First-principles data

[r²SCAN on HSE06 geometries] ordered Hf0.5Zr0.5O2 (No. 7), La–vacancy complex (La_Hf–v_O), polar orthorhombic phase, Hf and Zr in alternate (001) planes, charge -2, spin 1/2, on the O site with 2 Hf and 1 Zr at a mean 2.11 Å, about C1 symmetry, nucleus: O with 2 Zr at 2.04 to 2.12 Å and 1 Hf at 2.07 Å, 6.22 Å from the atom with the most spin (remark: in a test radical the isotropic part was over 25% off the all-electron value): isotropic ¹⁷O hyperfine coupling a = -10.1 MHz, axial ¹⁷O hyperfine coupling b (A∥ = a + 2b) = -3.25 MHz
[hybrid DFT (HSE06)] monoclinic ZrO2 (P21/c), Co on Zr's site, charge -2, spin 3/2, about C1 symmetry, nucleus: O with 3 Zr at 2.10 to 2.22 Å and 1 Co at 2.25 Å, 2.25 Å from the atom with the most spin: isotropic ¹⁷O hyperfine coupling a = -8.76 MHz, axial ¹⁷O hyperfine coupling b (A∥ = a + 2b) = -2.30 MHz, quadrupole coupling eQVzz/h of ¹⁷O = -0.38 MHz, field-gradient asymmetry η = 0.88, net spin on the atom (in its Voronoi cell) = 0.029 electrons, net s spin on the atom (in its PAW sphere) = 0.003 electrons
[DD-PBE0 on HSE06 geometries] monoclinic HfO2 (P21/c), Lu on Hf's site next to Sn on Hf's site, charge +1, spin 1, about C1 symmetry, nucleus: O with 3 Hf at 2.05 to 2.21 Å, 2.58 Å from the atom with the most spin: isotropic ¹⁷O hyperfine coupling a = -8.57 MHz, axial ¹⁷O hyperfine coupling b (A∥ = a + 2b) = -8.88 MHz, quadrupole coupling eQVzz/h of ¹⁷O = -2.32 MHz, net spin on the atom (in its Voronoi cell) = 0.104 electrons
[PBEsol on HSE06 geometries] β-gallia (No. 12), Fe–Li complex (Fe_Ga–Li_i), charge +1, spin 5/2, on the Ga site with 6 O at a mean 2.00 Å, about C1 symmetry, nucleus: O with 2 Ga at 1.83 to 1.96 Å and 1 Fe at 1.94 Å, 1.94 Å from the atom with the most spin: isotropic ¹⁷O hyperfine coupling a = -13.5 MHz, axial ¹⁷O hyperfine coupling b (A∥ = a + 2b) = -2.14 MHz, quadrupole coupling eQVzz/h of ¹⁷O = 3.96 MHz, net spin on the atom (in its Voronoi cell) = 0.191 electrons